Computed values

At the ωB97M-V//ωB97X-D3(BJ) level, gaseous MoHCl4 (name: tetrachlorohydridomolybdenum) shows a Mo 4d character of the added electron's orbital in the geometry-optimised anion of 66 %, a Cl 3p character of the added electron's orbital in the geometry-optimised anion of 30 % and an rms radius of the anion orbital holding the extra electron after geometry relaxation of 1.7 Å.
At the ωB97M-V//ωB97X-D3(BJ) level, gaseous MoCl4 (name: molybdenum tetrachloride) shows a Mo 4d character of the added electron's orbital in the geometry-optimised anion of 67 %, a Cl 3p character of the added electron's orbital in the geometry-optimised anion of 28 % and an rms radius of the anion orbital holding the extra electron after geometry relaxation of 1.7 Å.
According to ωB97M-V//ωB97X-D3(BJ), gaseous MoF2Cl2 (name: dichlorodifluoromolybdenum) has a Mo 4d character of the added electron's orbital in the geometry-optimised anion of 66 %, a Cl 3p character of the added electron's orbital in the geometry-optimised anion of 27 % and an rms radius of the anion orbital holding the extra electron after geometry relaxation of 1.7 Å.
According to ωB97M-V//ωB97X-D3(BJ), gaseous MoBr(CO) (name: bromo(carbonyl)molybdenum) has a Mo 4d character of the added electron's orbital in the geometry-optimised anion of 46 %, a C 2p character of the added electron's orbital in the geometry-optimised anion of 29 %, an O 2p character of the added electron's orbital in the geometry-optimised anion of 19 % and an rms radius of the anion orbital holding the extra electron after geometry relaxation of 1.7 Å.
According to ωB97M-V//ωB97X-D3(BJ), gaseous MoMe5 (name: pentamethylmolybdenum) has a Mo 4d character of the added electron's orbital in the geometry-optimised anion of 90 %, a H 1s character of the added electron's orbital in the geometry-optimised anion of 8 % and an rms radius of the anion orbital holding the extra electron after geometry relaxation of 1.4 Å.
According to ωB97M-V//ωB97X-D3(BJ), gaseous MoCl5(OMe2) (name: pentachloro(dimethyl ether)molybdenum) has a Mo 4d character of the added electron's orbital in the geometry-optimised anion of 65 %, a Cl 3p character of the added electron's orbital in the geometry-optimised anion of 32 % and an rms radius of the anion orbital holding the extra electron after geometry relaxation of 1.7 Å.
At the ωB97M-V//ωB97X-D3(BJ) level, gaseous Mo(NtBu)2(OH) (name: bis(tert-butylimido)(hydroxo)molybdenum) shows a Mo 4d character of the added electron's orbital in the geometry-optimised anion of 66 %, a Mo 5s character of the added electron's orbital in the geometry-optimised anion of 29 % and an rms radius of the anion orbital holding the extra electron after geometry relaxation of 1.6 Å.
According to ωB97M-V//ωB97X-D3(BJ), gaseous MoO2H2 (name: dihydridodioxomolybdenum) has a Mo 4d character of the added electron's orbital in the geometry-optimised anion of 75 %, an O 2p character of the added electron's orbital in the geometry-optimised anion of 18 %, a fraction of the relaxed anion's excess-electron orbital outside the occupied free-atom shells of 4 % and an rms radius of the anion orbital holding the extra electron after geometry relaxation of 1.4 Å.
At the ωB97M-V//ωB97X-D3(BJ) level, gaseous MoSF3 (name: trifluorosulfidomolybdenum) shows a Mo 4d character of the added electron's orbital in the geometry-optimised anion of 60 %, a S 3p character of the added electron's orbital in the geometry-optimised anion of 21 %, a F 2p character of the added electron's orbital in the geometry-optimised anion of 13 %, a fraction of the relaxed anion's excess-electron orbital outside the occupied free-atom shells of 4 % and an rms radius of the anion orbital holding the extra electron after geometry relaxation of 1.6 Å.
According to ωB97M-V//ωB97X-D3(BJ), gaseous MoF5(NH2) (name: amidopentafluoromolybdenum) has a Mo 4d character of the added electron's orbital in the geometry-optimised anion of 66 %, a F 2p character of the added electron's orbital in the geometry-optimised anion of 25 %, a fraction of the relaxed anion's excess-electron orbital outside the occupied free-atom shells of 6 % and an rms radius of the anion orbital holding the extra electron after geometry relaxation of 1.3 Å.
At the ωB97M-V//ωB97X-D3(BJ) level, gaseous MoBr2(CO)2 (name: dibromodicarbonylmolybdenum) shows a Mo 4d character of the added electron's orbital in the geometry-optimised anion of 48 %, an O 2p character of the added electron's orbital in the geometry-optimised anion of 17 %, a Br 4p character of the added electron's orbital in the geometry-optimised anion of 17 %, a C 2p character of the added electron's orbital in the geometry-optimised anion of 14 % and an rms radius of the anion orbital holding the extra electron after geometry relaxation of 2.0 Å.
At the ωB97M-V//ωB97X-D3(BJ) level, gaseous MoO2(NMe2)2 (name: bis(dimethylamido)dioxomolybdenum) shows a Mo 4d character of the added electron's orbital in the geometry-optimised anion of 61 %, an O 2p character of the added electron's orbital in the geometry-optimised anion of 18 %, a N 2p character of the added electron's orbital in the geometry-optimised anion of 10 % and an rms radius of the anion orbital holding the extra electron after geometry relaxation of 1.7 Å.